Computed values

rhombohedral LaAlO3, vacancy-Sr pair (Va_O–Sr_La) by r2SCAN meta-GGA (remark: a level of Sr_La–v_O may be missing) → charge-state transition level (+1/0) referenced to the VBM 2.95 eV, charge-state transition level (0/-1) referenced to the VBM 3.42 eV
baddeleyite (ZrO2), Sr-Cl pair (Sr_Zr–Cl_O) by r2SCAN meta-GGA (remark: Cl_O–Sr_Zr(+1) is lower with its parts further apart) → metastable charge-state transition level (+1/0) referenced to the VBM 0.43 eV
hexagonal MoNiP2 (P63/mmc, hexagonal), electrons by HSE06 + spin-orbit coupling → thermopower at 600 K for a doping level of 1e+20 cm⁻³ -2 μV/K, thermopower at 600 K for a doping level of 1e+21 cm⁻³ -6 μV/K
monoclinic Nb2P4O15 (P21, monoclinic), F substituting for O, site 2a: 0.16 0.21 0.32 by r²SCAN with HSE06 band edges (remark: further charges may be stable) → classical barrier for nonradiative hole capture in charge state 0 2.15 eV
PtF4 (Fdd2) by r2SCAN meta-GGA → Pt RMS displacement per axis at 298 K 0.085 Å, F RMS displacement per axis at 298 K 0.123 Å
4H-SiC/amorphous Ga0.5Ge0.5O1.5N0.17 interface by r2SCAN meta-GGA (remark: a learned potential made the glass) → insulator ε∞ 3.101
orthorhombic Ba2SrBi2 (Cmc21, orthorhombic) by r²SCAN + spin-orbit coupling (remark: The undoped crystal's own electrons and holes change the coefficient by 10 μV/K or more up to 10¹⁹ per cm³ at 900 K, and the second set's often at heavier doping and lower temperature too. Those values hang on the gap, and on giving electrons and holes the same relaxation time. r2SCAN usually makes a gap too narrow. HSE06 gives these bands a gap of 0.88 eV) → c-axis Seebeck coefficient αc (undoped, T = 600 K) -68 μV/K
orthorhombic Hf3MnIr2 (Cmmm, orthorhombic), 193Ir Mössbauer spectrum by r2SCAN meta-GGA → QS(Ir) 1.37 mm/s, principal EFG component Vzz at the Ir site 8.89 ×10²¹ V/m², Ir quadrupolar asymmetry parameter ηQ 0.04